Simulation summary

Y3Ru3InGa8 (space group Pm-3m) | r²SCAN | bulk modulus 121 GPa
orthorhombic CaYAl6 (space group Pmm2, No. 25) | r²SCAN | nearest neighbours (Al–Al) 2.72 Å | nearest neighbours (Ca–Al) 3.11 Å | nearest neighbours (Y–Al) 3.12 Å
NaIn2PaTe4 (space group P2/m) | r2SCAN+rVV10 | states at Fermi level with spin-orbit coupling 0.51 per eV per atom
tetragonal SrAu4Al2 (space group I4/mmm, No. 139) | r²SCAN | formation energy -0.55 eV per atom
CrZnAl2 (space group I4/mmm) | r²SCAN | states at the Fermi level 0.38 per eV per atom
triclinic C16H10CdCl2N10S2 (space group P-1, No. 2) | r2SCAN+rVV10 | field gradient Vzz (Cd) 8.48 ×10²¹ V/m² | field gradient's asymmetry (Cd) 0.49 | field gradient Vzz (S) 21.0 ×10²¹ V/m² | field gradient's asymmetry (S) 0.17 | quadrupole coupling size (S) 35.3 MHz | highest NQR line (S) 17.7 MHz
tetragonal AcPSe (space group I4mm, No. 107) | r2SCAN+SOC | valence spin splitting 7 meV | valence spin splitting coefficient α 0.15 eV Å | conduction spin splitting 9 meV
triclinic Cs2TlTiCl6 (space group P-1, No. 2) | r2SCAN+U+rVV10 | site moments (Ti) 0.83 μB
rhombohedral Li3U3S8 (space group R-3m, No. 166) | r²SCAN | volume 24.1 Å³ per atom
triclinic C22H26Br2CuN2O4 (space group P-1, No. 2) | r2SCAN+rVV10 | mean electron effective mass 14.00 electron masses
orthorhombic Ba2Zn2Bi3 (space group Cmcm, No. 63) | r2SCAN+rVV10 | unscreened plasma energy of free electrons 3.06 eV | least unscreened plasma energy over polarisations 0.73 eV | lowest plasmon 11.27 eV | sunlight absorbed by an opaque piece 50 % | daylight through a 10 nm film 23 % | width of hyperbolic range 0.22 eV
tetragonal Ca2PdPt3Al4 (space group P-4m2, No. 115) | r²SCAN | plasma frequency 4.54 eV | rms Fermi velocity 5.83 ×10⁵ m/s | resistivity times mean free path 14.9 ×10⁻¹⁶ Ω m² | lowest plasma frequency 3.72 eV | highest plasma frequency 4.90 eV | resistivity times mean free path along best axis 12.4 ×10⁻¹⁶ Ω m²
triclinic Mg2MnSbO6 (space group P1, No. 1) | r2SCAN+U | hole mass (at 9° from [01−1]) 3.9 m_e | hole mass (at 19° from the normal to the bc plane) 22 m_e
hexagonal Ti2Co3Ge (space group P63/mmc, No. 194) | r²SCAN | absorption of a small sphere in water (400 to 700 nm) 11 μm²/μm³ | absorption of a small sphere in water (700 to 1350 nm) 4.0 μm²/μm³
tetragonal KBe4P3 (space group P4/mmm, No. 123) | r2SCAN+SOC | valence spin splitting 0.00 meV | valence spin splitting coefficient α 0.00 eV Å | conduction spin splitting 0.00 meV | conduction spin splitting coefficient α 0.00 eV Å
tetragonal BaZnAsF (space group P4/nmm, No. 129) | r²SCAN | mean electron effective mass 0.24 electron masses
monoclinic RbSnGeCl5 (space group C2/c, No. 15), 119Sn nuclear gamma resonance (NGR) spectrum | r2SCAN+rVV10 | isomer shift against CaSnO3 or SnO2 (Sn) 4.29 mm/s | quadrupole splitting (Sn) -0.75 mm/s | field gradient Vzz (Sn) 8.78 ×10²¹ V/m² | field gradient's asymmetry (Sn) 0.44
monoclinic GdCd4O(BO3)3 (space group Cm, No. 8) | r²SCAN | mean Bader charge (Gd) 2.20 e | mean Bader charge (Cd) 1.37 e | mean Bader charge (B) 2.40 e | mean Bader charge (O) -1.49 e
cubic La6Mg23Ir (space group Fm-3m, No. 225) | r²SCAN | plasma frequency 2.10 eV | rms Fermi velocity 2.25 ×10⁵ m/s | resistivity times mean free path 27.6 ×10⁻¹⁶ Ω m²
orthorhombic Sr2InGaO5 (space group Cmc21, No. 36) | r²SCAN | elastic constant (C11) 258 GPa | elastic constant (C12) 79.9 GPa | elastic constant (C13) 57.4 GPa | elastic constant (C22) 199 GPa | elastic constant (C23) 72.9 GPa | elastic constant (C33) 142 GPa
orthorhombic LaAu (space group Cmcm, No. 63) | r²SCAN | electrons per atom (filled shells, La 5d) 2.2 | band centre from the Fermi level (filled shells, La 5d) -2.19 eV | electrons per atom (filled shells, La 4f) 0.2 | band centre from the Fermi level (filled shells, La 4f) -2.20 eV | electrons per atom (filled shells, Au 5d) 9.5 | band centre from the Fermi level (filled shells, Au 5d) -5.01 eV
YNi4Pt (space group Cmmm) | r²SCAN | states at the Fermi level per eV per atom of its element (Y 4d) 0.27 | states at the Fermi level per eV per atom of its element (Ni 3d) 0.75 | states at the Fermi level per eV per atom of its element (Pt 5d) 0.32
NbMo2Fe9 (space group R-3m) | r²SCAN | plasma frequency 2.75 eV | rms Fermi velocity 2.16 ×10⁵ m/s | resistivity times mean free path 15.4 ×10⁻¹⁶ Ω m² | lowest plasma frequency 2.73 eV | highest plasma frequency 2.76 eV | resistivity times mean free path along best axis 15.3 ×10⁻¹⁶ Ω m²
hexagonal Ca6RhBi2 (space group P-62m, No. 189) | r2SCAN+rVV10 | resistivity times mean free path along worst axis 178 ×10⁻¹⁶ Ω m² | spin polarisation of current -31 %